{"formula": "Si(111) with an on-top H monolayer (one per top Si) plus an additional 5.2 HCl per nm²", "case": "recoil ejection of SiCl3 from the surface, kick along the outward normal to the group SiCl3 as a whole, which has 1 Si-Si bond to the surface and whose Si lies 1.72 Å below the highest atom, 1.15 nm² cell at 0 K, one trajectory after a recoil of 6.102 eV", "xc": "r²SCAN molecular dynamics", "force pulling the SiCl3 back (at 18.39 fs) [eV/Å]": 1.37, "force pulling the SiCl3 back (at 35.99 fs) [eV/Å]": 1.75, "force pulling the SiCl3 back (at 55.79 fs) [eV/Å]": 1.91, "force pulling the SiCl3 back (at 77.79 fs) [eV/Å]": 1.96, "force pulling the SiCl3 back (at 104.19 fs) [eV/Å]": 1.91, "force pulling the SiCl3 back (at 137.19 fs) [eV/Å]": 1.81}